Q: What does GFN1-xTB (tight binding) give for Ge5Si3 (Cm) (+2% biaxial strain in the (010) plane) (remark: without LO-TO splitting)?
A: The maximum zone-center phonon frequency (no LO-TO splitting) is 318 1/cm.

Q: What does r2SCAN meta-GGA give for orthorhombic Al3Nb2Pt (No. 65) (+2% (001) biaxial strain, out-of-plane dimension fixed) (remark: without LO-TO splitting)?
A: The maximum zone-center phonon frequency (no LO-TO splitting) is 328 1/cm.